{"formula": "Pb2TeCl2", "sg": "R-3m, #166", "xc": "optB88-vdW", "electron effective mass [m_e]": 0.25}
{"formula": "Rb3LuBrCl5", "sg": "P1, #1", "xc": "r2SCAN+D4", "electron effective mass [m_e]": 0.45}
{"formula": "Y2InTaO7", "sg": "Ama2", "xc": "PBEsol", "electron effective mass [m_e]": 0.55}
{"formula": "In2H2O2SeS", "sg": "Pm", "xc": "HLE16", "electron effective mass [m_e]": 0.35}
{"formula": "ordered Si0.75Ge0.25SSe", "sg": "Imm2, #44", "xc": "r2SCAN+D3(BJ)", "electron effective mass [m_e]": 0.34}
{"formula": "RbAuS2", "sg": "Pmmm, #47", "xc": "PBEsol", "electron effective mass [m_e]": 0.32}
{"formula": "BiSb3S2Te4", "sg": "R3m, #160", "xc": "LDA", "remark": "doubtful: the gap is so narrow that the bands may be inverted", "electron effective mass [m_e]": 0.17}
{"formula": "CsLiSe", "sg": "P42/mmc", "xc": "r2SCAN", "electron effective mass [m_e]": 0.35}
{"formula": "CsRb2TaSe4", "sg": "I-42m, #121", "xc": "v2-sregTM", "electron effective mass [m_e]": 0.84}
{"formula": "InBiSb2O6", "sg": "Pc", "xc": "r2SCAN", "electron effective mass [m_e]": 0.64}
{"formula": "ordered Cs0.5K0.5Se0.5S0.5", "sg": "P3m1, #156", "xc": "PBEsol", "electron effective mass [m_e]": 0.41}
{"formula": "Ag2ZnSiTe4", "sg": "I-4, #82", "xc": "r2SCAN", "electron effective mass [m_e]": 0.11}
{"formula": "Mg2GeSe4", "sg": "I-42m, #121", "xc": "r2SCAN+SOC", "electron effective mass [m_e]": 0.74}
{"formula": "rubidium silver bismuth chloride", "sg": "Fm-3m, #225", "xc": "PBEsol", "electron effective mass [m_e]": 0.37}
{"formula": "RbInO2", "sg": "R-3m, #166", "xc": "LDA", "electron effective mass [m_e]": 0.27}
{"formula": "Pb2SeBr2", "sg": "R-3m, #166", "xc": "LDA", "electron effective mass [m_e]": 0.24}
{"formula": "Sr2PtTeO6", "sg": "C2/m", "xc": "TASK", "electron effective mass [m_e]": 2.06}
{"formula": "MgCd2S2Te", "sg": "P3m1, #156", "xc": "r2SCAN", "electron effective mass [m_e]": 0.17}
{"formula": "CsBe4P3", "sg": "P4/mmm", "xc": "LDA", "electron effective mass [m_e]": 0.35}
{"formula": "CsLuRuH6", "sg": "F-43m", "xc": "PBEsol+SOC", "electron effective mass [m_e]": 1.41}
{"formula": "BaHfP2O8", "sg": "P-3m1, #164", "xc": "r2SCAN", "electron effective mass [m_e]": 0.75}
{"formula": "CsRb2Au3As2", "sg": "R-3m, #166", "xc": "SCAN", "electron effective mass [m_e]": 0.34}
{"formula": "ordered In0.125Sc0.125Al0.75N", "sg": "P3m1, #156", "xc": "PBEsol", "electron effective mass [m_e]": 0.46}
{"formula": "ordered Mg0.2Cd0.8Se0.6S0.4", "sg": "C2, #5", "xc": "PBEsol+D3(BJ)", "electron effective mass [m_e]": 0.12}
{"formula": "ordered Ba0.5Sr1.5MgAs2", "sg": "Cm, #8", "xc": "PBEsol", "remark": "doubtful", "electron effective mass [m_e]": 0.16}
{"formula": "BSiGeP", "sg": "Cc, #9", "xc": "PBEsol", "remark": "doubtful", "electron effective mass [m_e]": 0.32}
{"formula": "NaAgO", "sg": "Cmme, #67", "xc": "PBEsol", "electron effective mass [m_e]": 0.85}
{"formula": "Rb2PdSeS", "sg": "C2/m", "xc": "r2SCAN", "remark": "doubtful", "electron effective mass [m_e]": 0.73}
{"formula": "AgAlSeS", "sg": "I212121", "xc": "rMS-RPBEl", "electron effective mass [m_e]": 0.20}
{"formula": "CsRbThSnS4", "sg": "P2/m, #10", "xc": "mBEEF", "electron effective mass [m_e]": 0.90}
{"formula": "ordered Rb0.5Cs0.5ScTe2", "sg": "P-6m2, #187", "xc": "LDA", "electron effective mass [m_e]": 0.70}
{"formula": "Ti4Ni3PtGe4", "sg": "P-43m, #215", "xc": "r2SCAN", "electron effective mass [m_e]": 0.81}